Calculated properties

PBE+D3(BJ) run on HfZrV2S8 (P2/m), no spin finished: volume = 18.5 Å³/atom
DFT-LDA run on InAlO3 (Pm-3m), at 8 GPa finished: volume = 9.3 Å³/atom
PW91 run on Cd6SSe5 (C2/m) finished: volume = 23.1 Å³/atom
DFT (PBEsol) run on TaV3O8 (Cmmm), -0.8% biaxial strain in the (100) plane finished: volume = 10.1 Å³/atom